{"formula": "cubic gallium antimonide", "case": "Be substitutional on Ga complexed with a Te substitutional on Sb, charge 0, C3v symmetry, local vibrational mode: the highest of 2, 2-fold degenerate", "xc": "RPBE at r²SCAN's lattice", "harmonic frequency calculated in the 64-atom host supercell with one k-point [cm^-1]": 469}
{"formula": "cubic boron nitride", "case": "B self-interstitial, charge +1, D2d symmetry, local vibrational mode: the highest of 2, mainly a stretch of B-B", "xc": "r2SCAN", "harmonic wavenumber [cm^-1]": 1734, "harmonic LVM frequency for ¹⁰B instead of ¹¹B at the defect B site [cm^-1]": 1775, "harmonic wavenumber (¹⁰B in place of ¹¹B at a B 1.42 Å from the defect's B) [cm-1]": 1775}
{"formula": "OH/Si(111) at 1 ML coverage (one OH atop each surface Si)", "case": "band of the Si-O stretch of OH bonded to Si (one mode per cell), 1.2 nm² surface cell", "xc": "PBEsol", "remark": "an idealized termination", "harmonic wavenumber [cm^-1]": 837}
{"formula": "tungstenite (tungsten disulfide)", "sg": "P6₃/mmc, hexagonal", "case": "N substitutional on S complexed with a Nb substitutional on W, 2H polytype, at the measured lattice, charge 0, Cs symmetry, local vibrational mode: the highest of 5", "xc": "HSE06", "harmonic wavenumber [cm^-1]": 646}
{"formula": "hydroxylated (101) face of α-cristobalite SiO₂ with 4.9 OH nm⁻² present as single silanols", "case": "band of the skeletal bend at CH bonded to two C and Ru (mixed with the bend of CH bonded to two C and Ru; skeletal bend at Ru bonded to five C and two O; the higher in wavenumber of 2 such; one mode per cell) at the reacting site before the step O-Ru(C5H5)* + H2O → O-Ru(OH)* + CpH (earlier: RuCp2 binds at O-H and loses Cp as CpH), 1.6 nm² surface cell", "xc": "rev-vdW-DF2", "remark": "such values missed their lab check in r2SCAN+rVV10", "harmonic wavenumber [cm^-1]": 799}
{"formula": "OH-covered monoclinic HfO₂(-111) (2.3 terminal OH nm⁻², 2.3 bridging OH nm⁻²)", "case": "band of the bend of OH bonded to two Hf (the 2nd highest in wavenumber of 3 such; one mode per cell) at the reacting site before the step O-H* + HfCp2Cl2 → O-Hf(C5H5)2Cl* + HCl, 1.3 nm² surface cell", "xc": "rev-vdW-DF2", "remark": "such values missed their lab check in r2SCAN+rVV10; other bonds also changed, which the equation doesn't show", "harmonic wavenumber [cm^-1]": 708}
{"formula": "4H-silicon carbide", "case": "B substitutional on Si complexed with O at an interstitial site, 4H polytype, charge 0, C1 but nearly Cs symmetry, local vibrational mode: the 2nd highest of 3", "xc": "PBEsol at r²SCAN's lattice", "harmonic wavenumber [cm^-1]": 1035}
{"formula": "pristine W(110) slab", "case": "band of the C-H stretch of CH bonded to two C and two W (mixed with the C-H stretch of CH bonded to two C and W; 2 modes per cell) at the reacting site after the step RuCp2 → Ru(C5H5)* + C5H5*, 1.1 nm² surface cell", "xc": "r²SCAN+rVV10", "remark": "such values missed their lab check in r2SCAN+rVV10; the product may have lower forms", "harmonic band position averaged over modes with intensities as weights [cm^-1]": 3160, "Morse-corrected vibrational frequency [cm^-1]": 3029, "harmonic wavenumber ν̃ of the deuterated analogue (D instead of H) [cm^-1]": 2330}
{"formula": "wurtzite GaN", "sg": "P63mc", "case": "B on Ga's site next to Ca on Ga's site, charge -1, Cs symmetry, local vibrational mode: the highest of 8 found about its light atoms, mainly a stretch of N-B", "xc": "PBEsol at r²SCAN's lattice", "remark": "the structure may be metastable in r2SCAN", "harmonic wavenumber [cm^-1]": 1053}
{"formula": "zinc-blende ZnS", "sg": "F-43m, cubic", "case": "Zn vacancy defect complexed with H at an interstitial site, charge -1, C3v symmetry, local vibrational mode: the 3rd highest of 3, mostly of atoms other than the defect's H, 2-fold degenerate, in a phonon gap", "xc": "PBEsol at r²SCAN's lattice", "remark": "its lab check passed, but had no case like this", "harmonic frequency calculated in the 64-atom host supercell with one k-point [cm^-1]": 249}
{"formula": "β-Si3N4(0001) with 6.0 NH2 and 6.0 NH per nm²", "case": "band of the torsion of CH3 bonded to C (mixed with the rock of CH3 bonded to C; skeletal bend at Ru bonded to six C and N; one mode per cell) at the reacting site after the step Ru(dmbd)(CO)3 → Ru(dmbd)(CO)2* + CO (dmbd = 2,3-dimethylbutadiene), 1.5 nm² cell", "xc": "PBEsol", "remark": "such values missed their lab check in r2SCAN+rVV10; the product may have lower forms", "harmonic wavenumber [cm^-1]": 307}
{"formula": "hexagonal La2O3", "sg": "P-3m1", "case": "Si on La's site next to Zr on La's site, charge +2, C1 but nearly Cs symmetry, local vibrational mode: the 2nd highest of 4 found about its light atoms", "xc": "HSE06 at r²SCAN's lattice", "remark": "its lab check passed, but had no case like this", "harmonic wavenumber [cm^-1]": 843}
{"formula": "amorphous InGaZnO₄ surface model (OH coverage = 6.9 nm⁻²)", "case": "band of the bend of OH bonded to Ga and Ti (the lower in wavenumber of 2 such; one mode per cell) at the reacting site after the step O-H* + TiCl4 → O-TiCl3* + HCl, 1.2 nm² surface cell", "xc": "PBEsol", "remark": "such values missed their lab check in r2SCAN+rVV10; one small patch, and a learned potential made the glass; the product may have lower forms", "harmonic wavenumber [cm^-1]": 560}
{"formula": "cubic indium oxide", "case": "N substitutional on O complexed with an In vacancy defect, charge 0, C1 symmetry, local vibrational mode: the highest of 2, mainly a stretch of O-N", "xc": "PBEsol at r²SCAN's lattice", "remark": "its lab check passed, but had no case like this", "harmonic wavenumber [cm^-1]": 1467}
{"formula": "clean Ge(001)-2×1", "case": "band of the antisymmetric C-H stretch of CH3 bonded to Si (2 modes per cell) at the reacting site after the step SiH3CH3(g) → SiH2CH3* + H* (at the two atoms of one dimer (bare Ge and bare Ge)), 2.6 nm² cell", "xc": "rev-vdW-DF2", "remark": "the product may have lower forms", "harmonic band position averaged over modes with intensities as weights [cm^-1]": 3009}
{"formula": "cubic Y2O3", "sg": "Ia-3", "case": "Al on Y's site next to Hf on Y's site, charge +1, C1 symmetry, local vibrational mode: the 2nd highest of 2 found about its light atoms, mostly of atoms other than the defect's Al", "xc": "RPBE at r²SCAN's lattice", "remark": "its lab check passed, but had no case like this; the structure may be metastable in r2SCAN", "harmonic wavenumber [cm^-1]": 637}